Simulation summary

According to RPBE ΔSCF on r²SCAN+rVV10 geometries, a surface W atom (bonded to 10 W, and to S of the adsorbate; level with the adsorbate-free surface's top heavy atom; one of 4 alike) beside reacted COS (split into CO (on W) and S (on W)) on bare W(110) slab (0.88 nm⁻² coverage) (remark: its lab check passed, but had no case like this; other products may be lower) has a W 4f7/2 binding energy (referenced to the Fermi level, calibrated to one measured line) of 31.28 eV and a W 4f7/2 relative binding energy (substrate line set to zero) of -0.12 eV.
At the BEEF-vdW on rev-vdW-DF2 geometries level, an ordered monolayer of the thiol C6H5F9S (R-SH → RS* + ½ H2, R = 1H,1H,2H,2H-perfluorohexyl) on adsorbate-free Al(111) surface (Γ = 3.63 molecules nm⁻², 1/cell) (remark: not checked against measurements) shows a WF of the uncoated surface of 4.29 eV.
According to CCSD(T)//ωB97X-D3(BJ), the protonolysis reaction BCl(NH2)2(g) + NH3(g) → B(NH2)3(g) + HCl(g) (remark: the same calculation in ωB97M-V missed its lab check on activation energies) has an enthalpy of activation at 298 K (singlet pathway, from separated reactants) of 46.7 kJ mol⁻¹.
According to r²SCAN on r²SCAN+rVV10 geometries, intact adsorbed MeOH on bare, unpassivated (1-102) surface of the α polymorph of Al2O3 (0.82 nm⁻² coverage) has a ΔE_vac relative to the adsorbate-free surface of -0.39 eV.
According to LAK on r²SCAN geometries, an O atom (bonded to 2 In and 1 Ga; 1.61 Å from the defect) at interstitial H (charge +1; as a hydroxyl; nearest metals In at 2.6 Å, Zn at 2.7 Å, In at 2.7 Å, Ga at 2.7 Å and In at 3.0 Å) in non-crystalline In–Ga–Zn oxide with [In]:[Ga]:[Zn] = 2:1:2 (remark: such values missed their lab check; a learned potential made the glass) has a nuclear quadrupole coupling constant C_Q of ¹⁷O of 3.46 MHz.
According to optB88-vdW//rev-vdW-DF2, Al(C2H5)2Cl adsorbed on Al/Cu-terminated θ-CuAl2(101) (remark: the same calculation in rev-vdW-DF2 missed its lab check) has an energy of adsorption (negative = exothermic) of -1.53 eV and an energy of formation from Al(s), CH4(g), HCl(g) and H2(g) of -0.03 eV.
At the HSE06-D3(BJ)//r²SCAN+rVV10 with a CCSD(T) cluster correction level, the reaction N-Si(SiCl3)Cl2* + NH2 → N-Si(SiCl3)Cl(NH2)* + Cl (ligand's substitution by a radical; following N-H* + Si2Cl6 → N-Si(SiCl3)Cl2* + HCl; the grafted Si is bonded to one NH of the surface; SiCl3 = trichlorosilyl) on β-Si3N4(0001) (NH2: 6.0/nm², NH: 6.0/nm²) (lateral cell size 1.50 nm²) (remark: not checked against measurements; a barrierless path may exist) shows an E_a from the initial state of the path of 0.53 eV and a TS energy relative to isolated reactants of 0.32 eV.
At the r²SCAN-D4//ωB97X-D3(BJ) level, gaseous W(PF3)4 (name: tetrakis(trifluorophosphine)tungsten) (remark: not checked against measurements) shows an IE_v of 8.70 eV, an adiabatic IE of 8.21 eV, a vertical EA of 2.24 eV, an adiabatic electron affinity EA_ad of 2.65 eV and an anion vertical detachment energy of 2.90 eV.
According to a collision-limit estimate on CCSD(T)//PBE0-D3(BJ), the gas-phase reaction IrF → Ir + F (remark: not checked against measurements; spin-orbit coupling is treated only roughly; the program warned about an electronic state) has a log10 of an upper bound on the high-pressure rate constant in s⁻¹ at 200 °C of -23.8, a log10 of an upper bound on the high-pressure rate constant in s⁻¹ at 300 °C of -16.9 and a log10 of an upper bound on the high-pressure rate constant in s⁻¹ at 400 °C of -12.1.
According to HISS, the point defect C_O in cubic indium oxide (M_tot = 1 μ_B at q = +3, M_tot = 0 μ_B at q = +2) (remark: it has rearranged away from the named sites; a lower state was found; one charge is never the lowest (negative U); the host also self-traps holes; such values missed their lab check) has an E_em for hole capture at q = +2 (vertical, if radiative) of 0.95 eV and an optical ionization energy (vertical) for hole detrapping from charge +3 of 3.19 eV.
At the PBEsol on HSE06 geometries level, Cu on Ge's site in diamond-cubic Ge (space group Fd-3m) (at the measured lattice, charge -1, spin 1, about C3v symmetry, nucleus: Cu with 4 Ge at 2.31 to 2.35 Å, part of the defect and with the most spin) (remark: not checked against measurements; the ground state is unsure; probably depends on the cell's size; sensitive to the k-mesh; rough, as it's sensitive to the k-mesh) shows a ⁶³Cu quadrupole coupling constant C_Q of 18.5 MHz.
At the r2SCAN level, in-plane Ta diffusion along the coincidence interface between Cu(111) and Si-terminated 3C-SiC(111) (periodic interface cell with 13:9 surface cells, 13.9° between the lattices, SiC strain -1.4% × -1.4%) (remark: this method missed its lab check; an idealized interface) shows a total activation energy for diffusion along [-101] of 3.02 eV, a total activation energy for diffusion along [1-21] of 3.02 eV, an activation energy difference relative to bulk diffusion, along the easiest direction of 1.14 eV and a Q_gb − Q_v + E_seg (minimum over directions, E_seg < 0 for segregation) of 0.07 eV.